Y2NaAgS4 (space group Pm, monoclinic) by LDA (remark: doubtful: the cell and its end members may not have kept one structure) → energy of mixing ΔE_mix (reference states: YAgS2 and YNaS2, both in space group P2/m) 11.39 meV atom⁻¹